* Sr₃CaPd₄Ag₄ (#25): r2SCAN heat of formation -0.47 eV atom⁻¹